Calculated properties

formula	system	functional	remark	E − E_Pca2_1 [meV per formula unit]
(In, Ta) co-doped monoclinic HfO2 (P21/c) with 6.25% In and 6.25% Ta on the cation sites	stress-free, one quasi-random Hf28In2Ta2O64 cell	HSE06 on r2SCAN+rVV10 geometries	not checked against measurements	-62.5
Sr-doped m-ZrO2 (P21/c, 6.25% cation substitution, charge-compensating vacancies at 3.12% of O sites, dopants sequentially filling neighboring cation planes normal to the polar-phase b axis)	stress-free, Zr30Sr2O62 cell	DFT-LDA	not checked against measurements	-13.3
(Y, Ga)-codoped ZrO2 in the antipolar Pbca structure (3.12% and 3.12% cation substitution, respectively, with compensating vacancies at 1.56% of O sites)	stress-free, one quasi-random Zr30YGaO63 cell	DFT (PBEsol)	not checked against measurements	-9.3
antipolar orthorhombic (Pbca) HfO2 with Al on 12.5% of the cation sites and compensating vacancies on 3.12% of the O sites, with the dopants filling adjacent cation planes in turn, normal to the polar phase's a axis	stress-free, Hf28Al4O62 cell	DFT-LDA	not checked against measurements	0.6
monoclinic (P21/c) Hf0.5Zr0.5O2 with Lu on 6.25% of the cation sites and Ta on 6.25% of the cation sites	stress-free, one quasi-random Hf14Zr14Lu2Ta2O64 cell	DFT-LDA	not checked against measurements	-41.1
tetragonal ZrO2:Sc,Nb (P42/nmc, 6.25% Sc and 6.25% Nb relative to all cations)	stress-free, one quasi-random Zr28Sc2Nb2O64 cell	r2SCAN+rVV10	this method missed its lab check	27.5
Pbcn-phase Hf0.5Zr0.5O2 supercell with substitutional doping of 6.25 Ta per 100 cations and 3.12 N per 100 anions	stress-free, one quasi-random Hf15Zr15Ta2O62N2 cell	HSE06 on r2SCAN+rVV10 geometries	not checked against measurements	10.4
ZrO2 in the tetragonal P42/nmc structure with Y replacing 6.25% of the cations, charge-balanced by vacancies on 1.56% of the O sites	stress-free, one quasi-random Zr30Y2O63 cell	DFT-LDA	the same calculation in r2SCAN+rVV10 missed its lab check	-22.9
(Y, Nb) co-doped monoclinic ZrO2 (P21/c) with 3.12% Y and 3.12% Nb on the cation sites	stress-free, one quasi-random Zr30YNbO64 cell	r2SCAN+rVV10	not checked against measurements	-31.3
antipolar orthorhombic (Pbca) HfO2 with V on 12.5% of the cation sites and compensating vacancies on 3.12% of the cation sites	stress-free, one quasi-random Hf27V4O64 cell	DFT-LDA	not checked against measurements	18.5
t-ZrO2 (space group P42/nmc) with 6.25% Mo on the cation sublattice and 3.12% compensating cation vacancies per cation site	stress-free, one quasi-random Zr29Mo2O64 cell	DFT (PBEsol)	the same calculation in r2SCAN+rVV10 missed its lab check	-0.1
non-polar orthorhombic (Pbcn) HfO2 with Sc on 6.25% of the cation sites, compensating vacancies on 1.56% of the O sites and uncompensated vacancies on 3.12% of the O sites	stress-free, one quasi-random Hf30Sc2O61 cell	DFT (PBEsol)	not checked against measurements	93.4
(Ca, Mo) co-doped monoclinic HfO2 (P21/c) with 6.25% Ca and 6.25% Mo on the cation sites	stress-free, one quasi-random Hf28Ca2Mo2O64 cell	DFT (PBEsol)	not checked against measurements	-47.0
tetragonal P42/nmc Hf0.5Zr0.5O2 with Sn substituting 6.25% of the cations	stress-free, one quasi-random Hf15Zr15Sn2O64 cell	r2SCAN+rVV10	this method missed its lab check	50.3
Hf0.5Zr0.5O2 in the tetragonal P42/nmc structure with Sr replacing 9.38% of the cations, charge-balanced by vacancies on 4.69% of the O sites	stress-free, one quasi-random Zr15Hf14Sr3O61 cell	r2SCAN meta-GGA	the same calculation in r2SCAN+rVV10 missed its lab check; the tetragonal cell is distorted, and is tetragonal only on average; nearer to cubic than to tetragonal	-39.8
t-HfO2 (space group P42/nmc) co-doped with 12.5% La and 6.25% Ge on cation sites plus 3.12% compensating V_O per O site	stress-free, one quasi-random Hf26La4Ge2O62 cell	DFT (PBEsol)	the same calculation in r2SCAN+rVV10 missed its lab check; the polar phase is strongly distorted; the tetragonal cell is distorted, and is tetragonal only on average	-44.3
Ce-doped antipolar orthorhombic Pbca ZrO2 with 3.12% of the cation sites occupied by Ce	stress-free, one quasi-random Zr31CeO64 cell	HSE06 on r2SCAN+rVV10 geometries	not checked against measurements	-5.8
P42/nmc-phase HfO2 with 6.25% Si on the cation sublattice, dopants filling neighbouring cation planes one by one, the planes normal to the b axis of the polar phase	stress-free, Hf30Si2O64 cell	HSE06 on r2SCAN+rVV10 geometries	the same calculation in r2SCAN+rVV10 missed its lab check	-32.5
(Al, Si)-codoped Hf0.5Zr0.5O2 in the antipolar Pbca structure (6.25% and 3.12% cation substitution, respectively, with compensating vacancies at 1.56% of O sites)	stress-free, one quasi-random Zr15Hf14Al2SiO63 cell	r2SCAN+rVV10	not checked against measurements; the polar phase is strongly distorted	9.2
Ce-doped orthorhombic Pbcn Hf0.25Zr0.75O2 with 3.12% of cation sites doped	stress-free, one quasi-random Zr24Hf7CeO64 cell	r2SCAN+rVV10	not checked against measurements	97.8
P21/c HfO2 with N substituting on 9.38% of anion sites, charge-balanced by O vacancies at 4.69% site concentration	stress-free, Hf32O55N6 cell	HSE06 on r2SCAN+rVV10 geometries	not checked against measurements	-62.0
antipolar orthorhombic Hf0.5Zr0.5O2 (space group Pbca) in which aluminum substitutes for 3.12% of the cations and fluorine for 1.56% of the anions	stress-free, one quasi-random Zr16Hf15AlO63F cell	DFT (PBEsol)	not checked against measurements	-4.3
tetragonal Hf0.25Zr0.75O2 in P42/nmc with non-compensating O vacancies at 3.12% of the O sites	stress-free, one quasi-random Zr24Hf8O62 cell	DFT-LDA	the same calculation in r2SCAN+rVV10 missed its lab check	17.4
HfO2 in the orthorhombic Pbcn structure with 12.5% Y and 12.5% Ta substitution on the cation sublattice	stress-free, one quasi-random Hf24Y4Ta4O64 cell	DFT (PBEsol)	not checked against measurements	45.0
tetragonal (P42/nmc) ZrO2 with Ga on 6.25% of the cation sites and Nb on 6.25% of the cation sites	stress-free, one quasi-random Zr28Ga2Nb2O64 cell	DFT-LDA	the same calculation in r2SCAN+rVV10 missed its lab check	-8.5
tetragonal (P42/nmc) ZrO2 with La on 12.5% of the cation sites, Ge on 6.25% of the cation sites and compensating vacancies on 3.12% of the O sites	stress-free, one quasi-random Zr26La4Ge2O62 cell	r2SCAN+rVV10	this method missed its lab check; the polar phase is strongly distorted; a more distorted form of the stress-free polar phase is lower; the tetragonal cell is distorted, and is tetragonal only on average	-60.5
HfO2 in the monoclinic P21/c phase, V substituting on 12.5% of cation sites and N on 6.25% of anion sites	stress-free, one quasi-random Hf28V4O60N4 cell	DFT-LDA	not checked against measurements	-44.1
Pbcn-phase HfO2 supercell with substitutional doping of 12.5 Al per 100 cations and 6.25 F per 100 anions	stress-free, one quasi-random Hf28Al4O60F4 cell	r2SCAN meta-GGA	not checked against measurements; a more distorted form of the stress-free polar phase is lower	-39.5
antipolar Pbca phase of Hf0.5Zr0.5O2 with Ga and Ta substituted on 6.25% and 6.25% of the cation sites, respectively	stress-free, one quasi-random Hf14Zr14Ga2Ta2O64 cell	r2SCAN+rVV10	not checked against measurements	-0.7
m-Hf0.5Zr0.5O2 (space group P21/c) with substitutional La at 6.25% and Ga at 6.25% of cation sites plus charge-compensating vacancies at 3.12% of O sites	stress-free, one quasi-random Hf14Zr14La2Ga2O62 cell	DFT-LDA	not checked against measurements	-16.2
m-Hf0.5Zr0.5O2 (space group P21/c) with substitutional Gd at 6.25% and Ce at 3.12% of cation sites plus charge-compensating vacancies at 1.56% of O sites	stress-free, one quasi-random Zr15Hf14Gd2CeO63 cell	r2SCAN+rVV10	not checked against measurements	-15.9
antipolar Pbca phase of ZrO2 with Bi substituted on 6.25% of the cation sites and 1.56% of the O sites vacant for charge compensation	stress-free, one quasi-random Zr30Bi2O63 cell	r2SCAN meta-GGA	not checked against measurements	-3.4